Q: What does r²SCAN with HSE06 band edges give for the largely disordered BePt/amorphous zirconia interface, interfacial oxygen 7 nm⁻² (remark: a learned potential made the glass; doubtful)?
A: The barrier height Φ$_{Bp}$ is 3.22 eV.

Q: What does r²SCAN with HSE06 band edges give for vanadium diboride/N-terminated diamond(100) (remark: this method failed its lab check)?
A: The barrier height Φ$_{Bn}$ is 3.14 eV and the barrier height Φ$_{Bp}$ is 2.16 eV.

Task: estimate the r²SCAN with HSE06 band edges result for CoSn2 on 4H-SiC(0001) (remark: this method failed its lab check).
Answer: barrier height Φ$_{Bn}$ 1.31 eV and barrier height Φ$_{Bp}$ 1.82 eV

Task: estimate the r²SCAN+rVV10 with HSE06 band edges result for I-42d AgInSe2(110) on I-42d CdSnAs2(110) (remark: not checked against measurements).
Answer: VBM of AgInSe$_{2}$ relative to CdSnAs$_{2}$ -0.53 eV and CBM of AgInSe$_{2}$ relative to CdSnAs$_{2}$ 0.16 eV